Computed values

Mg2PdO4 [Imma] was studied in r2SCAN+rVV10, where its energy of formation equals -1.98 eV/atom.

Al4Sb2Te2Se [Cm] was studied in r2SCAN+rVV10, where its volume equals 29.9 Å³/atom.

Within HSE06, AgAuScInO4 [R3m] is found to have a calculated least direct gap of 2.80 eV and a calculated band gap with spin-orbit coupling of 1.06 eV.

The (11-1) surface of Y2Rh2Si [C2/c] was studied in r²SCAN, where its work function equals 3.28 eV.

TiCoGa4Si [P4/mmm] was studied in r²SCAN, where its volume equals 14.7 Å³/atom.

Within HSE06, Ca3Cu12PdO16 [Fmm2] is found to have a largest atomic moment of 0.68 μB, a magnetisation of 0.00 T and a lead of parallel spins over the best other order of -41 meV per magnetic atom.

Li2WO4 [Fd-3m] was studied in PBE0, where its energy of formation equals -2.25 eV/atom. Experimentally, Li2WO4 (trigonal, R-3) has a formation enthalpy of -1604 kJ/mol, or -2.375 eV/atom.

Ag3InF6 [R-3] was studied in r2SCAN+rVV10, averaged at 300 K, where its mean hole mass equals 19.86 mₑ.

Pb4La2SnTe9 [C2/m] was studied in r2SCAN+rVV10, where its net moment equals 0.00 μB/atom.

Within r²SCAN, Ni12Zn4B [Im-3m] is found to have a net moment of 0.23 μB/atom.

BaZr4Tc3As [P4/nmm] was studied in r²SCAN, where its shear modulus equals 28 GPa and its Young's modulus equals 69 GPa.

MgHgSe2(010) surface [Pmn2_1] was studied in r2SCAN+rVV10, where its surface energy equals 0.32 J/m2.